1. single gas-phase pair of neutral Cd and Ba atoms, lowest state found, impact parameter b = 0, vs. E_cm: scalar-relativistic ωB97M-V (remark: not checked against measurements) classical turning point at 1000 eV 0.735 Å, classical turning point at 3000 eV 0.530 Å